DFT results

Formula  Symmetry  Case  Functional  Result
SbNb2AsO10  Pm  on the lattice of SbNb2VO10  r2SCAN  mean distance to the nearest neighbour 1.874 Å; mean distance from the As site to its 6 nearest neighbours 1.897 Å
Mo4SeTe7  Pm  +3% biaxial strain in the (001) plane, other dimensions held  rev-vdW-DF2  mean distance to the nearest neighbour 2.707 Å; shortest distance from Mo to its first shell of neighbours 2.577 Å; longest distance from Mo to its first shell of neighbours 2.771 Å
Nb2WHfO8  #12  constrained to the Nb2WVO8 lattice  PBE  mean distance to the nearest neighbour 1.994 Å; mean distance from the Hf site to its 6 nearest neighbours 2.080 Å
TaSe2  -  2D slab, uniaxial strain εxx = +1.5%, x ∥ shortest lattice vector  PBE  mean distance to the nearest neighbour 2.609 Å; height between the outermost atoms 3.344 Å; shortest distance from Se to its first shell of neighbours 2.609 Å; longest distance from Se to its first shell of neighbours 2.623 Å; transverse strain in the plane -0.527 %
HfNBr  -  sheet, +1% biaxial strain in its plane  PBEsol  mean distance to the nearest neighbour 2.329 Å; height between the outermost atoms 5.798 Å; shortest distance from N to its first shell of neighbours 2.130 Å; longest distance from N to its first shell of neighbours 2.142 Å
Cr2O3  R-3c  +3.6% shear strain between [11-20] and [1-100]  LDA  mean distance to the nearest neighbour 1.901 Å; shortest distance from Cr to its first shell of neighbours 1.896 Å; longest distance from Cr to its first shell of neighbours 1.980 Å
CdZn3Te4  P3m1  +1.5% uniaxial strain along [0001], other dimensions held  PBE  mean distance to the nearest neighbour 2.714 Å; shortest distance from Cd to its first shell of neighbours 2.809 Å; longest distance from Cd to its first shell of neighbours 2.866 Å
vacancy-ordered double perovskite Rb2WCl6  Fm-3m  -3% biaxial strain in the (111) plane, other dimensions held  PBEsol  mean distance to the nearest neighbour 2.579 Å; shortest distance from Cl to its first shell of neighbours 2.353 Å; longest distance from Cl to its first shell of neighbours 2.353 Å